{"formula": "Pb2HfTiO6", "sg": "P4mm", "case": "neutral O vacancy (next to 1 Hf and 1 Ti), 30-atom cell, from the pure elements", "xc": "SevenNet-l3i5 (machine-learned potential)", "defect formation energy [eV]": 5.34}